Task: estimate the PBE0 result for CdCu2SiO4 (C2/m, #12).
Answer: theoretical energy gap 2.81 eV

Task: estimate the r2SCANh result for VCa5O6 (C2/m, #12) (remark: not the ground state).
Answer: theoretical energy gap 2.42 eV